DFT results

Formula; Space group; System; Functional; Remark; Result
WTiTe4; P-6m2; -; DFT (PBE); doubtful: the k-mesh, or the interpolation on it, may be too coarse; electronic DOS in a window of about ±0.2 eV centered on the Fermi energy 0.312 states/eV per atom
MnSnS3; R3m; -; r2SCAN+rVV10; -; "electronic DOS in a window of about ±0.2 eV centered on the Fermi energy 0.273 states/eV per atom; spin polarization near EF 71.86 %; largest atomic spin magnetic moment 3.454 μ_B"
SnV2CGe2; I-4m2; on the lattice of SnSi2CGe2; AM05; -; electronic DOS in a window of about ±0.2 eV centered on the Fermi energy 0.848 states/eV per atom
Ni3PdFe2Mn2; Pmmm; uniaxially strained by +0.75% along [010]; DFT (PBE); -; "electronic DOS in a window of about ±0.2 eV centered on the Fermi energy 1.065 states/eV per atom; spin polarization near EF -53.33 %; largest atomic spin magnetic moment 3.386 μ_B; energy difference ΔE with respect to the unstrained lattice 0.184 meV per atom; uniaxial stress (+ tensile, − compressive) 0.781 GPa"
CuFeSi4; R-3m; -; DFT (PBE); -; electronic DOS in a window of about ±0.2 eV centered on the Fermi energy 0.339 states/eV per atom
VMoS2Se2; P-6m2; in the MoReS2Se2 lattice; DFT-LDA; -; "electronic DOS in a window of about ±0.2 eV centered on the Fermi energy 0.548 states/eV per atom; spin polarization near EF -22.94 %; largest atomic spin magnetic moment 0.345 μ_B"
Hf2SeTe3; Pm; -; r2SCAN meta-GGA; doubtful; electronic DOS in a window of about ±0.2 eV centered on the Fermi energy 0.070 states/eV per atom
NbFeBa2O6; Amm2; -; DFT (PBEsol); -; "electronic DOS in a window of about ±0.2 eV centered on the Fermi energy 0.232 states/eV per atom; spin polarization near EF -55.22 %; largest atomic spin magnetic moment 3.516 μ_B"